Computed values

La₃MnRu₅Sb₆ (Cmm2), close pair | PBEsol+DMFT | largest lasting magnetic moment of any d shell in the paramagnetic regime 3.253 μ_B | largest unscreened (instantaneous) d-shell local moment 3.440 μ_B
SrAg₂GeS₄ (I222), (001) surface plane, 11.4 Å film | DFT-HSE06 | electron affinity (EA) 3.53 eV
Au₂CuZn₄ (R3̄m), (0001) surface plane, 20.4 Å film | WC (remark: doubtful: it includes the strain energy of another functional's geometry) | surface energy σ 0.90 J/m^2
CoPt5 (Cmmm), (010) surface, 17.4 Å film | N12 | density of electronic states g(E) within roughly 0.2 eV on either side of the Fermi level 1.419 states/eV per atom | spin polarization near EF -27.49 % | highest spin moment of any atom 1.940 μ_B
CaRh₂Ge₂ (I4/mmm) | r2SCAN+SOC | density of electronic states g(E) within roughly 0.4 eV on either side of the Fermi level 0.332 states/eV per atom
Ta2RuCoSi2 (R-3m) | DFT-PBEsol | min. optical phonon freq. at Γ (imag. as negative) 126.9 cm-1
Hg2Zn6S5Se3 (P3m1), Te substituting for S (site 4 of 5), 1 in 15 | PET-OMat-S (machine-learned potential) | substitution energy 0.79 eV
AuAg₄In (C2/m), (100) surface plane, 8.7 Å film | DFT-PBEsol | density of electronic states g(E) within roughly 0.2 eV on either side of the Fermi level 0.284 states/eV per atom
Zr₃Mn₈Ga (P3m1), neutral Zr vacancy (next to 1 Ga, 12 Mn and 3 Zr), 36-atom cell, from the pure elements | DFT-r2SCAN (remark: doubtful: it includes the strain energy of another functional's geometry) | E_f 1.43 eV
YPtSn (P6̄2m) | DFT-HSE06 | computed band gap 0.00 eV
double perovskite MgLa₂GeO₆, substitutional W on the La site, 1 in 6 | DFT-r2SCAN | substitution energy 8.74 eV
Sn2HfZrS6 (Pmc21) | CAM-B3LYP | computed band gap 4.57 eV
Ti₄AgZn, (110)-oriented film, about 8 Å thick, with Au for the outermost Ag | DFT-r2SCAN | density of electronic states g(E) within roughly 0.2 eV on either side of the Fermi level 0.736 states/eV per atom | spin polarization near EF 27.54 % | highest spin moment of any atom 1.159 μ_B
MnFe₂PtNi₂ (Pm) | PBEsol+DMFT | largest lasting magnetic moment of any d shell in the paramagnetic regime 3.432 μ_B | largest unscreened (instantaneous) d-shell local moment 3.615 μ_B
La2CuNiRu2Ge4 (C222) | DFT-r2SCAN | crystal density 8.089 g cm⁻³ | mean nearest-neighbour (NN) spacing 2.580 angstrom | unit-cell edge length a 5.836 angstrom | b 10.76 angstrom | unit cell dimension c 5.838 angstrom | mean interatomic distance between nickel and its 4 nearest neighbouring atoms 2.409 angstrom
SrCa2Au (P4mm), neutral Sr-on-Ca antisite (next to 4 Au, 8 Ca and 1 Sr), 32-atom cell, from the pure elements | PET-OMat-S (machine-learned potential) | E_f 0.10 eV
La₃Rh₂AgIn₃ (P31m), neutral La antisite on the In site, 27-atom cell | DFT-PBEsol | density of electronic states g(E) within roughly 0.4 eV on either side of the Fermi level 0.646 states/eV per atom
Sc₃Au₂Ga₄ (C2/m) | DFT-r2SCAN | minimum interatomic distance 2.497 angstrom
HfNb₄MoN₆ (R3) | DFT-HSE06 | E_f -1.20 eV atom⁻¹
rhombohedral Al4C3 (R-3m), F substituting for C (6-fold site), 1 in 21 | PET-MAD-S 1.6 (machine-learned potential) | substitution energy -1.90 eV
Sn₂Ge₃SSe₄ (Cm) | DFT-HSE06 | computed width of the largest electronic gap close to EF 0.233 eV | computed electronic gap between occupied and empty levels 0.233 eV
La5InAl4 (P4/mmm), Pb substituting for Al (site 2 of 2), 1 in 16 | DFT-r2SCAN | substitution energy -0.49 eV
SrCoIrGe₂ (F222) | DFT-PBEsol | mean atomic volume 17.9 Å³/atom
RuRh₂Co (R3̄m), (112̄0) surface plane, 5.3 Å film | DFT-r2SCAN (remark: doubtful) | E_vac − EF 4.52 eV